DFT results

Compound  Space group  Case  Theory  Density of states within about 0.2 eV of the Fermi energy [states/eV per atom]
(11-20)-oriented AgCu3Al2 surface  P3m1, #156  8.2 Å film  DFT (PBEsol)  0.328